First-principles data

| compound | case | functional | remark | result |
|---|---|---|---|---|
| gaseous HfF4(PMe3) | name: tetrafluoro(trimethylphosphine)hafnium | ωB97M-V//ωB97X-D3(BJ) | - | P 3p share of the orbital emptied by vertical ionization 52 %; C 2p share of the orbital emptied by vertical ionization 10 %; F 2p share of the orbital emptied by vertical ionization 10 %; H 1s share of the orbital emptied by vertical ionization 10 %; P 3s share of the orbital emptied by vertical ionization 7 %; Hf 5d share of the orbital emptied by vertical ionization 4 % |
| gas-phase ion-pair formation e⁻ + ReO3Me → ReO3⁻ + CH3⁺ + e⁻ | - | B2GP-PLYP-D3(BJ)//ωB97X-D3(BJ) | not checked against measurements | thermochemical threshold energy at 0 K 9.93 eV |
| clean Si(001)-(2×1) under −1.5% biaxial strain | reaction Ge2H6(g) → GeH3* + GeH3* (dissociative adsorption; the two halves go to facing atoms of two dimer rows) at whichever two nearby dimer atoms give the lowest path (bare Si and bare Si), surface supercell of 2.29 nm² | HSE06-D3(BJ)//r2SCAN+rVV10 | not checked against measurements; a state with two lone dangling bonds may have a lower, spin-polarized form | reaction energy (from the separated reactants to the product) -2.28 eV |
| Ir(O2CH)2 + O2CH dissociation channel of the isolated Ir(O2CH)3 molecule | - | r2SCAN-D4//ωB97X-D3(BJ) | not checked against measurements | bond dissociation energy at 0 K 3.29 eV |
| Ga dangling bond (backed by two As and one O) with added H near the interface of Al2O3 on Ga-terminated GaAs(001) | GaAs side of interface 2 with Al2O3 (lower GaAs(001) face, cation-terminated), distance 0.5 Å | DFT-HSE06 | one site in one model; a lower structure may be missing; not checked against measurements | binding energy (positive if bound) relative to interstitial H 8.1 Å into the GaAs (Fermi level at the VBM of GaAs) 0.90 eV; binding energy (positive if bound) relative to interstitial H 8.1 Å into the GaAs (Fermi level at mid-gap of GaAs) 2.15 eV; binding energy (positive if bound) relative to interstitial H 8.1 Å into the GaAs (Fermi level at the CBM of GaAs) 1.91 eV |
| rupture of the Si–Si bond in SiH(SiH3)(OH)-SiH3 (a cluster representing silicon) by hydrolysis in aqueous medium with H3PO4 as promoter | associative pathway, 3 additional explicit waters, etchant concentration 1 mol/L | DLPNO-CCSD(T)/CBS//B3LYP-D4 plus ωB97M-V/SMD solvation | this method missed its lab check; the change with temperature is unreliable | log10 of the Eyring rate per bond in s⁻¹ (80 °C, 1 mol/L of etchant) -7.3; log10 of the Eyring rate per bond in s⁻¹ (160 °C, 1 mol/L of etchant) -5.5 |
| reaction MoH(Cp)* → MoH* + (Cp)* on Mo(110) | - | r2SCAN+rVV10//rev-vdW-DF2 | the same calculation in rev-vdW-DF2 missed its lab check | activation barrier from the adsorbed reactant 0.46 eV |
| reaction BHCl(g) → BCl(g) + H(g) | - | B2GP-PLYP-D3(BJ)//ωB97X-D3(BJ) | not checked against measurements | bond dissociation energy at 0 K 2.77 eV |